Calculated properties

compound; space group; theory; mass density [g/cm³]; energy above the lowest-energy combination of other phases [meV atom⁻¹]; crystal binding energy relative to isolated atoms [eV atom⁻¹]; experimental value
tetragonal BiOI; P4/nmm; r²SCAN; 7.58; -26; 3.17; density 7.922 g/cm³ (tetragonal, 298 K)